Computed values

When the aqueous cleavage of the Si-O bond of Si(SiH3)3-OH (a cluster model of silicon) by water (helped by H3PO4) (3 further explicit waters, etchant at 1 mol/L, direct path with no adduct) is calculated with ωB97M-V/SMD//B3LYP-D4 (remark: this method missed its lab check; the change with temperature is unreliable), the overall free-energy barrier ΔG‡ (80 °C, largest climb from the reactants or any earlier minimum) is 84.7 kJ mol⁻¹, the lg(k/s⁻¹) per bond from Eyring theory at 80 °C and c(etchant) = 1 mol/L is 0.3, the overall free-energy barrier ΔG‡ (160 °C, largest climb from the reactants or any earlier minimum) is 101.5 kJ mol⁻¹ and the lg(k/s⁻¹) per bond from Eyring theory at 160 °C and c(etchant) = 1 mol/L is 0.7.

We ran ωB97M-V/SMD//B3LYP-D4 on H3PO4-mediated Si–N bond cleavage in the Si(OH)3-NHSiH3 cluster model of SiN_x in water (with 2 extra explicit water molecules and 1 M etchant, via an associative route) (remark: this method missed its lab check; the change with temperature is unreliable; ωB97M-V's Si-N barriers are far below those from measured etch rates) and found that its overall free-energy barrier ΔG‡ (80 °C, largest climb from the reactants or any earlier minimum) is 47.9 kJ mol⁻¹, its lg(k/s⁻¹) per bond from Eyring theory at 80 °C and c(etchant) = 1 mol/L is 5.8, its overall free-energy barrier ΔG‡ (160 °C, largest climb from the reactants or any earlier minimum) is 64.3 kJ mol⁻¹ and its lg(k/s⁻¹) per bond from Eyring theory at 160 °C and c(etchant) = 1 mol/L is 5.2.

We ran ωB97M-V/SMD//B3LYP-D4 on H3PO4 cleavage of the Si-O bond of Si(CH2Cl)(CH3)2-OSiH3, a cluster model of a silylated oxide or low-k film, in water (3 additional explicit water molecules, 1 M etchant, direct pathway without adduct formation) (remark: this method missed its lab check; the change with temperature is unreliable) and found that its overall free-energy barrier ΔG‡ (80 °C, largest climb from the reactants or any earlier minimum) is 114.7 kJ mol⁻¹, its lg(k/s⁻¹) per bond from Eyring theory at 80 °C and c(etchant) = 1 mol/L is -4.1, its overall free-energy barrier ΔG‡ (160 °C, largest climb from the reactants or any earlier minimum) is 131.6 kJ mol⁻¹ and its lg(k/s⁻¹) per bond from Eyring theory at 160 °C and c(etchant) = 1 mol/L is -2.9.

We ran ωB97M-V/SMD//B3LYP-D4 on the aqueous cleavage of the Ge-O bond of GeH2(GeH3)-OH (a cluster model of germanium) by acid hydrolysis with H3O⁺ (with 3 extra explicit water molecules and 1 M etchant, via an associative route) (remark: this method missed its lab check; the change with temperature is unreliable; rough, as its top isn't a saddle) and found that its overall free-energy barrier ΔG‡ (80 °C, largest climb from the reactants or any earlier minimum) is 37.6 kJ mol⁻¹, its lg(k/s⁻¹) per bond from Eyring theory at 80 °C and c(etchant) = 1 mol/L is 7.3, its overall free-energy barrier ΔG‡ (160 °C, largest climb from the reactants or any earlier minimum) is 51.1 kJ mol⁻¹ and its lg(k/s⁻¹) per bond from Eyring theory at 160 °C and c(etchant) = 1 mol/L is 6.8.

We ran ωB97M-V/SMD//B3LYP-D4 on the reaction in which OH⁻ cleaves the Ge–N bond of GeF3-NH2, a model fragment of an oxidised germanium nitride surface, in an aqueous medium (with 3 extra explicit water molecules and 1 M etchant, via an associative route) (remark: this method missed its lab check; the change with temperature is unreliable) and found that its overall free-energy barrier ΔG‡ (80 °C, largest climb from the reactants or any earlier minimum) is 48.8 kJ mol⁻¹ and its lg(k/s⁻¹) per bond from Eyring theory at 80 °C and c(etchant) = 1 mol/L is 5.7.

We ran ωB97M-V/SMD//B3LYP-D4 on the aqueous cleavage of the Ge-Ge bond of GeH2-Ge on an edge of a ten-atom cage cut from germanium and capped with H, as on a (100) face (a cluster model of germanium) by HF (3 additional explicit water molecules, 1 M etchant, direct pathway without adduct formation) (remark: this method missed its lab check; the change with temperature is unreliable; ωB97M-V's barriers for Ge and SiGe are far above those from measured etch rates) and found that its overall free-energy barrier ΔG‡ (80 °C, largest climb from the reactants or any earlier minimum) is 173.1 kJ mol⁻¹ and its lg(k/s⁻¹) per bond from Eyring theory at 80 °C and c(etchant) = 1 mol/L is -12.7.

When the aqueous cleavage of the Si-H bond of Si(SiH3)2(OH)-H (a cluster model of silicon) by HF with H3O⁺ (3 further explicit waters, etchant at 1 mol/L, its parts already together, associative path) is calculated with ωB97M-V/SMD//B3LYP-D4 (remark: this method missed its lab check; the change with temperature is unreliable), the overall free-energy barrier ΔG‡ (80 °C, largest climb from the reactants or any earlier minimum) is 76.2 kJ mol⁻¹ and the log10 of the pseudo-first-order Eyring rate constant per bond in s⁻¹ at 80 °C and 1 mol/L preassociated etchant is 1.6.

When the reaction in water in which the ClO⁻ anion oxidizes the Si–H bond of Si(OH)3-H (stepwise oxidative pathway, 1 M etchant, 3 added explicit waters) is calculated with ωB97M-V/SMD//B3LYP-D4 (remark: this method missed its lab check; the change with temperature is unreliable; only the oxidant's O transfer was searched, and its Cl transfer may be much faster), the overall free-energy barrier ΔG‡ (80 °C, largest climb from the reactants or any earlier minimum) is 83.8 kJ mol⁻¹ and the lg(k/s⁻¹) per bond from Eyring theory at 80 °C and c(etchant) = 1 mol/L is 0.5.

We ran ωB97M-V/SMD//B3LYP-D4 on the aqueous cleavage of the Si-Ge bond of SiH2-Ge on an edge of a ten-atom cage cut from silicon and capped with H, as on a (100) face, with Si elsewhere (a cluster model of SiGe) by water (in neat water with 3 additional explicit waters, direct route without adduct formation) (remark: this method missed its lab check; the change with temperature is unreliable; ωB97M-V's barriers for Ge and SiGe are far above those from measured etch rates) and found that its overall free-energy barrier ΔG‡ (80 °C, largest climb from the reactants or any earlier minimum) is 106.6 kJ mol⁻¹, its log10 of the per-bond transition state theory rate in s⁻¹ at 80 °C in pure H2O is -2.9, its overall free-energy barrier ΔG‡ (160 °C, largest climb from the reactants or any earlier minimum) is 120.0 kJ mol⁻¹ and its log10 of the per-bond transition state theory rate in s⁻¹ at 160 °C in pure H2O is -1.5.

When the cleavage of the Si–Si bond in the Si cluster model Si(SiH3)F2-SiH3 by aqueous HF2⁻ (no further explicit solvent waters, etchant at 1 M, associative pathway) is calculated with ωB97M-V/SMD//B3LYP-D4 (remark: this method missed its lab check; the change with temperature is unreliable; with so few waters the barrier may be far off), the overall free-energy barrier ΔG‡ (80 °C, largest climb from the reactants or any earlier minimum) is 61.3 kJ mol⁻¹ and the lg(k/s⁻¹) per bond from Eyring theory at 80 °C and c(etchant) = 1 mol/L is 3.8.

We ran ωB97M-V/SMD//B3LYP-D4 on the wet-etch scission of the Si-N bond in the silicon-rich nitride cluster Si(SiH3)2(NH2)-NHSiH3 by HF (with 3 extra explicit water molecules and 1 M etchant, via an associative route) (remark: this method missed its lab check; the change with temperature is unreliable; probably overstates the barrier, as another protonated group would leave first; a lower path may exist; ωB97M-V's Si-N barriers are far below those from measured etch rates) and found that its overall free-energy barrier ΔG‡ (80 °C, largest climb from the reactants or any earlier minimum) is 73.1 kJ mol⁻¹ and its lg(k/s⁻¹) per bond from Eyring theory at 80 °C and c(etchant) = 1 mol/L is 2.1.

We ran ωB97M-V/SMD//B3LYP-D4 on oxidation by aqueous ClO⁻ of the Ge–Ge bond in germanium modeled as a GeH(GeH3)2–GeH3 cluster (microsolvated by 3 additional waters, 1 mol/L etchant, concerted oxidation) (remark: this method missed its lab check; the change with temperature is unreliable; only the oxidant's O transfer was searched, and its Cl transfer may be much faster; ωB97M-V's barriers for Ge and SiGe are far above those from measured etch rates) and found that its overall free-energy barrier ΔG‡ (80 °C, largest climb from the reactants or any earlier minimum) is 134.0 kJ mol⁻¹ and its lg(k/s⁻¹) per bond from Eyring theory at 80 °C and c(etchant) = 1 mol/L is -7.0.